Calculated properties

When Y2InSn3 (Cmmm) is calculated with DFT-r2SCAN, the bulk modulus K is 63 GPa. In the lab, YAsO4 (chernovite (zircon type), I41/amd) shows a density of 4.85 g/cm³. When scheelite-type YAsO4 is calculated with r2SCAN+rVV10, the density ρ is 5.46 g/cm³ and the cohesive energy is 5.82 eV/atom. When perovskite HoGaO3 is calculated with r2SCAN+U, the shear modulus G is 96 GPa and the Young's modulus is 250 GPa. When 1:2 ordered perovskite Ba3MgNb2O9 is calculated with DD-RSH-CAM with spin-orbit coupling, the computed VBM–CBM gap is 5.36 eV. When a (20-1)-oriented surface of X2-Y2SiO5 is calculated with DFT-r2SCAN, the valence band maximum below the vacuum level is 6.56 eV. We ran r2SCAN+rVV10 on a (101)-oriented surface of calcium ferrite-type SrIn2O4 and found that its γ_surf is 1.60 J/m². When Gd2ZrO5 (P21/c) is calculated with DFT-r2SCAN (remark: the magnetic order is undecided), the magnetization M is 0.00 μ_B/atom. We ran DFT-r2SCAN on Hf2Zr8ZnSb5 (I422) and found that its crystal elongation from the Wulff construction is 1, its flatness of the Wulff polyhedron is 1.08, its area fraction of the dominant facet family in the Wulff shape is 26 %, its surface energy weighted by Wulff facet area fractions is 1.54 J/m², its formation energy of a 5-nanometer particle is -0.467 eV/atom and its Wulff shape sphericity Ψ is 0.98. When AuSb4Te7 (P-3m1) is calculated with r2SCAN+D4, the density ρ is 6.99 g/cm³, the E_hull (compound itself excluded from the hull) is 24 meV per atom and the density of states at the Fermi level is 0.28 per eV per atom. When a dilute N solute in hexagonal WC (P-6m2) is calculated with DFT-r2SCAN, the enthalpy of solution of N substituting for C is -1.64 eV, the E_sol(N_C) at the solubility limit is -0.59 eV and the ΔV per N-for-C substitution is -0.8 Å³. We ran r2SCAN+rVV10 on RbGaSe2 (C2/c) and found that its volume per atom is 30.9 Å3/atom. We ran DFT-HSE06 on Ag3AuTa12O32 (P222) and found that its computed VBM–CBM gap is 3.26 eV. When Ge4TeSe3 (Pmn21) is calculated with r2SCAN+rVV10, the density ρ is 5.62 g/cm³, the E_hull (compound itself excluded from the hull) is 70 meV per atom and the cohesive energy is 3.48 eV/atom. We ran DFT-r2SCAN on BiZrO4 (P2/c) and found that its ΔEf is -2.34 eV/atom. We ran DFT-r2SCAN on SrCa5O6 (C2/m) and found that its shear modulus G is 76 GPa and its Young's modulus is 186 GPa. We ran r2SCAN+U on a (010)-oriented surface of Y15ScMo16O48 (Cm) (remark: may be polar) and found that its γ_surf is 1.84 J/m². When Mg2SnGeP4 (I-4) is calculated with NEVPT2, the Co²⁺ ⁴T_1(F) absorption band energy is 1.034 eV and the Co²⁺ ⁴A_2 → ⁴T_1(P) transition energy is 2.44 eV. In the lab, InBO3 (R-3c) shows a band gap of 5.3 eV (calcite type, powder). When calcite-type InBO3 (R-3c) is calculated with DD-RSH-CAM, the computed DD-RSH-CAM band gap is 6.49 eV. When Sn2O3 (R-3) is calculated with DFT-r2SCAN, the optical dielectric constant calculated with r2SCAN is 4.44. We ran r2SCAN+rVV10 on Ba3PdBi2 (Pnma) (remark: another defect is cheaper) and found that its lowest antisite pair formation energy is 1.92 eV. When Fe2Co5Ga (Pbam) is calculated with DFT-r2SCAN, the volume per atom is 11.4 Å3/atom. When Co3Al2B2 (Cmmm) is calculated with DFT-r2SCAN, the ΔEf is -0.35 eV/atom. We ran DFT-r2SCAN on TiTc (Pm-3m) and found that its shear modulus G is 74 GPa and its Young's modulus is 200 GPa. Measurements on YCBr (C2/m) find a band gap of 0 eV (a metal, no gap). We ran r2SCAN+rVV10 on YCBr (C2/m) and found that its computed VBM–CBM gap is 0.00 eV.